Calculated properties

Within DFT-HSE06, Ga2Ni2Si (C2/m) is found to have a calculated energy band gap of 0.00 eV.